Calculated properties

Formula; Symmetry; Case; Functional; Remark; Result
RhF5* + AlH3F* → RhHF5* + AlH2F* on Rh(111); -; -; r²SCAN+rVV10//rev-vdW-DF2; "this method puts whole depositions too far uphill; a bond is so stretched that an adsorbate may be little more than its pieces; the slab's lower magnetic state isn't used"; reaction energy (each species adsorbed separately) 0.83 eV
fcc Ir(111) / 4 atomic planes of fcc Rh(111) / fcc Ir(111) junction; -; bottom layer first, strain ≤ 0.8%, close-packed directions parallel, both leads aligned; r²SCAN + Landauer transport; "this method missed its lab check on sharp joins of pure metals; an idealized interface"; "specific resistance 0.0557 fΩ m²; mean electron reflection probability 9.59 %; Landauer conductance per area 1.721 ×10¹⁵ S/m²"
amorphous In-Ga-Zn-O (In:Ga:Zn = 3:1:1); -; "Ga atom (bonded to 4 O; 3.33 Å from the defect) at an O vacancy holding one H (charge -1; as H on metal; the missing O was bonded to 2 In and 2 Zn; nearest metals Zn at 2.0 Å, In at 2.3 Å, In at 2.4 Å, Ga at 2.5 Å and Zn at 2.6 Å)"; HSE06 on r²SCAN geometries; "such values missed their lab check; a learned potential made the glass; it may ionize in a larger cell; metals trap two of the electrons, and in HSE06 such forms are almost never as stable as charge +1"; quadrupole coupling C_Q of ⁷¹Ga -17.0 MHz
CH2C(CH)N* dissociation to CH2CN* + CH* on TaSi2(10-12)-Si; -; -; RPBE//rev-vdW-DF2; -; activation barrier from the adsorbed reactant 0.75 eV
Si(111) covered by 1 ML H (one per top Si atom); -; "etch step (*Si)2Si(OH)2 + H2O(g) + NH3(g) → (*Si)Si(OH)3 + *SiH + NH3(g) (H2O breaking the Si-Si back bond, with NH3 as the proton's relay; once the site has reacted with 1 H2O), 1.15 nm² surface cell"; HSE06-D3(BJ)//r²SCAN+rVV10 with a ωB97M-V cluster correction; "r2SCAN+rVV10 missed its lab check on barriers; a higher saddle may lie on the way"; "activation barrier (from the adsorbed state) 1.20 eV; transition-state energy (relative to the separated reactants) 0.29 eV; reverse barrier (from the adsorbed products) 1.68 eV"
silicon-doped HfO2, monoclinic P21/c polymorph, 6.25% cation-site doping; -; coherent with the (111) plane of the polar phase at -2% biaxial strain, in its own most stable orientation, one SQS supercell (Hf30Si2O64); DFT-LDA; "not checked against measurements; the monoclinic phase is strongly distorted"; "mean static permittivity (at fixed strain) 20.8; static permittivity normal to the film (at fixed strain, with its long axis at about 55° to the film's normal, its twofold axis at about 55° to the film's normal and the normal within its acute angle) 18.8; mean optical permittivity 4.90; lowest principal static permittivity (at fixed strain) 15.1; middle principal static permittivity (at fixed strain) 20.1; highest principal static permittivity (at fixed strain) 27.2"
amorphous SiO2 (OH/Si = 1/6, modeled as Si36O75H6); -; reaction Si-O + HF → Si-F + H-O of one molecule with one Si-O bond, attack on the Si of an SiO4 unit at one 1.61 Å bond chosen for a low saddle point, leaving O shared by 2 Si with a bridging angle of 130°; rev-vdW-DF2 on r²SCAN+rVV10 geometries; "barely checked against measurements; the glass is a bond-switching model; probably about 0.2 eV too low, to judge by coupled cluster on molecules; the attacked bond doesn't fully break"; "transition-state energy (relative to the free gas and the empty glass) 0.46 eV; activation barrier (from the molecule's lowest state beside the bond) 0.89 eV"
(111) face of bare copper; -; ordered monolayer of the sulfonic acid C12H26O3S (R-SO3H → RSO3* + ½ H2, R = dodecyl), surface density 5.21 molecules per nm², 2 in each cell; optB88-vdW on rev-vdW-DF2 geometries; "not checked against measurements; noisy by about 0.05 eV"; work function of the uncoated surface 5.09 eV
gaseous Si(NMe2)2(OEt)⁻; -; singlet, anion of: bis(dimethylamido)(ethoxo)silicon; ωB97X-D3(BJ); -; "Hirshfeld charge on the Si atom 0.02 e; least positive Hirshfeld charge on one dimethylamido ligand -0.35 e; most positive Hirshfeld charge on one dimethylamido ligand -0.34 e; Hirshfeld charge on the ethoxo ligand -0.34 e"
AlN(0001), with three F for every four top Al atoms; -; "surface Al atom (bonded to 3 N and 2 F; 1.7 Å below the adsorbate-free surface's top heavy atom) beside reacted SiCl4 (split into Cl3Si (on F) and Cl (on Al)), coverage 1.00 per nm²"; PBEsol ΔSCF on r²SCAN+rVV10 geometries; "its lab check passed, but had no case like this; the slab has an unscreened polarization field; the slab's own field lowers the top's lines by roughly 0.55 eV against the substrate's; other products may be lower"; core-level Al 2p3/2 binding-energy shift (relative to the substrate's own line) 0.83 eV
F at the coincidence interface of Mo(110) with N-terminated wurtzite AlN(000-1); -; one solute atom per 0.84 nm², matched at 6:5 surface cells, rotated by 19.5°, AlN strained by 1.4% and -0.6%; DFT (PBEsol); "not checked against measurements; an idealized interface, with no sites tried inside the AlN"; segregation energy from a substitutional site in bulk Mo (negative if bound) (most stable site) -3.05 eV
CH2C(C)O* → CH2CO* + C* on Ru(10-15); -; -; RPBE//rev-vdW-DF2; -; activation barrier from the adsorbed reactant 1.39 eV
polar Pca2₁ phase of ZrO2 with 9.38 cat.% Mg and compensating vacancies on 4.69% of O sites; -; at zero stress, single quasirandom Zr29Mg3O61 supercell without domain walls, tensor axes: 1 long axis, 3 along P (P = 0 in fluorite); DFT (PBEsol); "not checked against measurements; a more distorted form of the stress-free polar phase is lower"; "piezoelectric constant e31 0.16 C/m²; piezoelectric constant e32 -0.94 C/m²; piezoelectric constant e15 0.17 C/m²; piezoelectric constant e24 0.93 C/m²"
gas-phase dissociative electron attachment e⁻ + PhSH → C6H5S (SMILES [S]c1ccccc1) + H⁻; -; parent molecule: benzenethiol; ωB97M-V//ωB97X-D3(BJ); not checked against measurements; thermochemical threshold energy at 0 K 2.62 eV
added Cu atom in a-Ti42Si8N50; -; largest-void insertion with ionic relaxation, mean of the per-site values; DFT (r2SCAN); a learned potential made the glass; "Bader charge of Cu (at the easiest hop's saddle) 0.16 e; Bader volume of Cu (at the easiest hop's saddle) 14.2 Å³; magnetic moment of Cu (at the easiest hop's saddle) 0.0 μB; distance from Cu to its nearest atom (at the easiest hop's saddle) 1.95 Å"
amorphous In-Ga-Zn-O (In:Ga:Zn = 4:2:3); -; "O atom (bonded to 2 In and 1 Ga; 2.78 Å from the defect) at an O vacancy holding one H (charge +1; as H on metal; the missing O was bonded to 3 In; nearest metals In at 2.0 Å, In at 2.2 Å, In at 2.2 Å, Ga at 3.0 Å and Zn at 3.1 Å)"; DFT (r2SCAN); "such values missed their lab check; a learned potential made the glass"; "quadrupole coupling C_Q of ¹⁷O 6.02 MHz; field-gradient asymmetry η 0.52"
cation–anion codoped Pca2₁ Hf0.5Zr0.5O2 (Ga on 6.25% of cation sites, F on 3.12% of anion sites); -; at zero stress, single quasirandom Hf15Zr15Ga2O62F2 supercell without domain walls, tensor axes: 1 long axis, 3 along P (P = 0 in fluorite); r²SCAN+rVV10; not checked against measurements; "piezoelectric constant d33 -2.1 pm/V; piezoelectric constant d31 -4.8 pm/V; piezoelectric constant d32 -2.2 pm/V; piezoelectric constant d15 -5.8 pm/V; piezoelectric constant d24 8.8 pm/V; piezoelectric constant d33,f of a clamped film (along c) -4.03 pm/V"
outdiffusion of atomic hydrogen at the nickel/silicon-terminated NiSi(111) surface; -; axes b < a < c, the most weakly bound atom of an adsorbed layer of 10.4 H atoms/nm² (8 per cell), with the others left on the surface, from its most stable site up to 2.15 Å deep to that on the surface, no tunneling; rev-vdW-DF2 + harmonic transition-state theory; not checked against measurements; "log10 of the rate constant in s⁻¹ (200 °C) 12.2; log10 of the rate constant in s⁻¹ (300 °C) 12.4; log10 of the rate constant in s⁻¹ (400 °C) 12.5"
two-atom system of uncharged Ca and Cs in free space; -; lowest-lying state found, measured from the free-atom dissociation limit; scalar-relativistic PBE0; not checked against measurements; "interaction energy (3.25 Å apart) 0.524 eV; interaction energy (3.5 Å apart) 0.332 eV; interaction energy (3.75 Å apart) 0.070 eV; interaction energy (4 Å apart) -0.089 eV"
wurtzite-phase Al0.67Sc0.33N (0001) layer between two grounded Rh-terminated RhAl (001) contacts; -; 8 cation planes thick, ordered alloy with zigzag chains of the rarer cation, CsCl-type RhAl strained to fit the film, abrupt single-domain model, at the interface that the polarization points toward; r²SCAN+rVV10; "not checked against measurements; the electrode is strained by up to 5.3%"; "areal density of contacts from the film's Sc to the electrode's Rh 14.5 per nm²; shortest length of contacts from the film's Sc to the electrode's Rh 2.58 Å; mean length of contacts from the film's Sc to the electrode's Rh 3.03 Å; areal density of contacts from the film's Sc to the electrode's Al 1.2 per nm²; shortest length of contacts from the film's Sc to the electrode's Al 3.45 Å; mean length of contacts from the film's Sc to the electrode's Al 3.45 Å"
CH2OH adsorbed on N/Ti-terminated TiN(100); -; -; rev-vdW-DF2; -; "shortest bond from adsorbate C to surface Ti 2.25 Å; shortest bond from adsorbate O to surface Ti 2.22 Å; C-H bond length within the adsorbate 1.10 Å; C-O bond length within the adsorbate 1.50 Å; O-H bond length within the adsorbate 0.97 Å"
SiHI3(ads) → SiI3(ads) + H(ads) on Si-terminated tetragonal MoSi2(112); -; -; harmonic transition-state theory on r²SCAN+rVV10//rev-vdW-DF2; "the same calculation in rev-vdW-DF2 missed its lab check on barriers; a pose with a barely broken bond is lower; further bonds break past the saddle"; "log10 of the forward rate constant in s⁻¹ (200 °C) 10.6; log10 of the forward rate constant in s⁻¹ (300 °C) 11.1; log10 of the forward rate constant in s⁻¹ (400 °C) 11.4"
the fcc Rh(111) / C40 TaSi2(0001) junction; -; listed from the bottom up, matched at 3:1 surface cells, strained by up to 1.3%, close-packed rows parallel; RPBE; "the same calculation in r2SCAN missed its lab check; an idealized interface"; work of adhesion (between the lower Rh and the upper TaSi2) 4.55 J/m²
Si2H6/Co(0001), clean surface; -; intact molecule, surface coverage 1.19 nm^-2; RPBE; "partly dissociated, with a bond stretched by over 18%; at best metastable, as a reacted form is lower in r2SCAN+rVV10"; shortest bond from adsorbate Si to surface Co 2.23 Å
amorphous In-Ga-Zn-O (In:Ga:Zn = 1:2:1); -; "O atom (bonded to 3 Ga; 3.93 Å from the defect) at interstitial H (charge +1; as a hydroxyl; nearest metals In at 2.5 Å, Ga at 2.5 Å, In at 2.6 Å, Ga at 3.0 Å and Ga at 3.0 Å)"; HSE06 on r²SCAN geometries; "such values missed their lab check; a learned potential made the glass; includes a lasting rearrangement of the glass"; quadrupole coupling C_Q of ¹⁷O 6.29 MHz
the gas-phase reaction Al(iPr-amd)Cl2 → Al(CH3)Cl2 + CH3CH(CH3)NC(CH3)NCHCH3; -; iPr-amd: N,N'-diisopropylacetamidinate; optB88-vdW//PBE0-D3(BJ); "the same calculation in ωB97M-V missed its lab check on main-group barriers; the saddle lies below the separated products; a bond opens before this saddle, over an unknown barrier"; activation enthalpy at 298 K (one step) 231.3 kJ/mol
α-cristobalite SiO2(101) with 4.9 single silanols per nm²; -; "Hf atom (in C7H20HfN3; bonded to 3 N, and to 2 O of the surface) of the adsorbed product of the step O-Hf(NEtMe)3* + MeNH2 → O-Hf(NHMe)(NEtMe)2* + HNEtMe (earlier: Hf(NEtMe)4 binds at O-H and loses NEtMe as HNEtMe), coverage 0.61 per nm²"; r²SCAN ΔSCF on r²SCAN+rVV10 geometries; "not checked against measurements; the product may have lower forms; less sure for a transition metal in a compound"; "core-level Hf 4f7/2 binding-energy shift (relative to Hf bonded to 4 N in gaseous Hf(NEtMe)4) 0.84 eV; initial-state part of the Hf 4f7/2 shift (relative to Hf bonded to 4 N in gaseous Hf(NEtMe)4) 1.19 eV; final-state (screening) part of the Hf 4f7/2 shift (relative to Hf bonded to 4 N in gaseous Hf(NEtMe)4) -0.35 eV"
Zn_Co defect 3.0 Å beneath the Co/Si-terminated (100) surface of CoSi; -; -; rev-vdW-DF2; -; "height of Zn above the clean surface's top atoms -2.90 Å; displacement of Zn from the lattice site 0.17 Å; distance from Zn to the nearest Si 2.45 Å; distance from Zn to the nearest Co 2.54 Å; Bader charge of Zn 0.19 e; largest displacement of a host atom 0.32 Å"
gas-phase reaction SeMe(SMe) → SeMe + SMe; -; -; a collision-limit estimate on r²SCAN-D4//PBE0-D3(BJ); not checked against measurements; "log10 of an upper bound on the high-pressure rate constant in s⁻¹ (200 °C) -7.7; log10 of an upper bound on the high-pressure rate constant in s⁻¹ (300 °C) -3.3; log10 of an upper bound on the high-pressure rate constant in s⁻¹ (400 °C) -0.2"
BuPO3H2 adsorbed on bare monoclinic WO3(001); -; intact molecule, surface coverage 0.92 nm^-2; RPBE-D3//r²SCAN+rVV10; not checked against measurements; adsorption energy (negative if bound) -1.83 eV
Cl-covered InP(110) at a coverage of 2.7 Cl atoms/nm², starting from the clean surface; -; reaction 1/2 Cl2(g) → Cl(surface), 1.47 nm² surface cell; RPBE//r²SCAN+rVV10; "r2SCAN+rVV10 missed its lab check on metals; a rebuilt layer, which a real surface needn't reach"; "mean reaction energy (from zero up to this coverage) -1.45 eV; mean reaction energy (from 1.4 per nm² up to this coverage) -1.59 eV"
θ-copper dialuminide; I4/mcm; In substituting for Cu; DFT (r2SCAN); not checked against measurements; "relaxation volume 18.0 Å³; slope of the formation energy with tensile biaxial strain in the (001) plane -126 meV/%; slope of the formation energy with tensile strain under uniaxial stress along [100] -40 meV/%"